NbPdBa2O6 (Fm-3m, #225); DFT-r2SCAN; Neel temperature: 196 K; mean field temperature: 329 K; Curie Weiss temperature: 249 K; magnon bandwidth: 499 meV
HfPdAu (P4/nmm), 197Au Mössbauer spectrum; DFT-r2SCAN; quadrupole splitting (Au): -2.12 mm/s; field gradient Vzz (Au): -20.0 ×10²¹ V/m²; field gradient's asymmetry (Au): 0.00
AlxGa1−xN (x = 0.6875)/InxAl1−xN (x = 0.25) heterojunction grown on GaN(0001); HSE06+SOC (remark: the electron barrier from the first layer into the second missed its lab check); electron barrier from the first layer into the second: -0.796 eV
interface between In(101) and KCl(110) (rock salt structure); r²SCAN+rVV10; spacing: 3.18 Å
VInO4-V, indium interstitial (In_i), at the defect's most favorable μ limit; r²SCAN with HSE06 band edges (remark: further charges may be stable); formation energy with Fermi level at valence band top (charge +2): -1.84 eV
AuMg4Sr (Pmma, #51); DFT-r2SCAN; quadrupole coupling size (Au): 65.1 MHz; highest NQR line (Au): 37.1 MHz
a-Ta–O (28.6 at.% Ta and 71.4 at.% O), substitutional chromium on the tantalum site (Cr_Ta), mean across sites; DFT-HSE06 (remark: this method missed its lab check; a learned potential made the glass; often inside a band); vertical level above valence band (charge 0 to +1): 0.04 eV
PuAuRbTe3 (Cmcm, #63), 197Au Mössbauer spectrum; r²SCAN+rVV10; quadrupole splitting (Au): -0.55 mm/s; field gradient Vzz (Au): -5.16 ×10²¹ V/m²; field gradient's asymmetry (Au): 0.26
AuYSrSi3 (Fmmm, #69), 197Au Mössbauer spectrum; DFT-r2SCAN; quadrupole splitting (Au): 1.80 mm/s; field gradient Vzz (Au): 17.0 ×10²¹ V/m²; field gradient's asymmetry (Au): 0.04
γ-TeO2, tellurium-site vacancy (V_Te), at the defect's most favorable μ limit; r²SCAN with HSE06 band edges; formation energy with Fermi level at valence band top (charge +2): 3.53 eV
WCrRh6 (P4/mmm); r²SCAN+SOC; magnetic anisotropy constant: -0.64 MJ/m³; magnetic anisotropy energy: -0.44 meV per magnetic atom
V2ZrCaO8 (I-4m2, #119), substitutional molybdenum on the vanadium site (Mo_V), 2b site (0, 0, 0.5), under growth conditions most favorable to the defect; r²SCAN with HSE06 band edges (remark: further charges may be stable); formation energy with Fermi level at valence band top (charge +1): -2.17 eV; formation energy with Fermi level at valence band top (charge 0): 1.34 eV